DFT results

Fe25Ir2 (space group Immm, orthorhombic), closely spaced impurity pair / HSE06 / average DOS within approximately ±0.4 eV of the Fermi level 0.486 states/eV per atom / spin polarization near E_F -53.44 % / largest local magnetic moment (spin contribution) 3.035 Bohr magnetons
Pt5Au (space group P4/mmm) / r²SCAN+SOC / average DOS within approximately ±0.4 eV of the Fermi level 1.167 states/eV per atom
YTa2N4 (space group Cmcm), neutral C interstitial, 42-atom cell / r2SCAN / average DOS within approximately ±0.4 eV of the Fermi level 0.022 states/eV per atom
MgAu5Al (space group P4/mmm), In substituting for Au (12-fold site), 1 in 20 / M06-SX (remark: doubtful) / average DOS within approximately ±0.4 eV of the Fermi level 0.191 states/eV per atom